Simulation summary

formula & space group & functional & cadmium 4d occupation number per atom & centroid of the occupied Cd 4d PDOS (E_VBM = 0) [eV] & carbon 2p occupation number per atom & centroid of the occupied C 2p PDOS (E_VBM = 0) [eV] & nitrogen 2p occupation number per atom & centroid of the occupied N 2p PDOS (E_VBM = 0) [eV] \\
\hline
C2H4CdIN5 & P21/c & r²SCAN+rVV10 & 10 & -7.73 & 1.9 & -6.70 & 3.9 & -5.33 \\